DFT results

According to optB88-vdW, the (100) surface of LaPtInGa2 [P4/nmm] (8.8 Å film) has a work function of 4.15 eV.
According to GGA-PBEsol, a (101)-oriented surface of ordered Li2S0.5Se0.5 [P4/mmm, No. 123] (6.7 Å film) has a mean nearest-neighbour (NN) spacing of 2.459 angstrom, a film thickness (nucleus to nucleus) of 4.770 angstrom and a shortest interatomic distance of 2.407 angstrom.
According to r²SCAN, a Cd dopant on a Sn site in intermetallic PdAuSn4 [P4/mmm, No. 123] (25% Cd) has a length of lattice vector a of 4.594 angstrom, a lattice parameter c of 6.580 angstrom, a ⟨d_NN⟩ (dopant site, 10-fold coordination) of 3.088 angstrom and a ΔV_atom/V_atom of -3.317 %.
At the r²SCAN level, intermetallic TiV2Sn [P42/mmc, No. 131] shows a density of states N(E) averaged over approximately E_F ± 0.4 eV of 1.346 states/eV per atom.
According to r²SCAN+D3(BJ)-ATM, a Bi dopant on a Nb site in A15 AuNb3 (1 in 24) has a substitution energy of 1.04 eV.
According to GGA-PBEsol, BaPdIn [P213] has a lowest zone-centre optic mode frequency (negative when imaginary) of 37.68 cm⁻¹.
At the r²SCAN level, a (10-11)-oriented surface of Cu3Si2 (copper silicide) [R-3m, No. 166] (9.3 Å film) shows a surface formation energy of 1.19 J m-2.
At the GGA-PBEsol level, a (100)-oriented surface of intermetallic MgYSc [P4/nmm, No. 129] (8.4 Å film) shows a density of states N(E) averaged over approximately E_F ± 0.2 eV of 1.383 states/eV per atom.
According to GGA-PBEsol, a Mn dopant on an In site in intermetallic PdIn [Pm-3m, No. 221] (1 in 16) (remark: doubtful) has a substitution energy of 0.74 eV.
At the HSE level, a (110)-oriented surface of MgZrN2 (magnesium zirconium nitride) [I41/amd, No. 141] (11.0 Å film) shows a mean nearest-neighbour (NN) spacing of 2.126 angstrom, a film thickness (nucleus to nucleus) of 9.293 angstrom and a shortest interatomic distance of 2.065 angstrom.
At the GGA-PBEsol level, a neutral Na-on-Ru antisite in NaSr2RuO6 [P21/c] (40-atom cell, from the pure elements) shows a formation energy of 8.64 eV.
At the r²SCAN level, SrMgNiGa [R3m] shows a density of states N(E) averaged over approximately E_F ± 0.4 eV of 0.578 states/eV per atom.
According to HSE, a (100)-oriented slab of intermetallic ScHfIr2 (about 9 Å thick ({110} on the underlying cubic axes), with Pt for the outermost Ir) has a work function of 4.08 eV.
At the HSE level, neutral H in an interstitial position in ordered ScP0.5As0.5 [P4/mmm, No. 123] (32-atom cell) shows a density of states N(E) averaged over approximately E_F ± 0.4 eV of 0.110 states/eV per atom.
According to GGA-PBEsol, Au substituting for Rh in Ru2RhAl3 [P4/mmm] (1 in 4) has a density of states N(E) averaged over approximately E_F ± 0.4 eV of 0.519 states/eV per atom.
At the r²SCAN level, intermetallic CaBi [P4/mmm, No. 123] shows an enthalpy of formation of -0.84 eV atom⁻¹.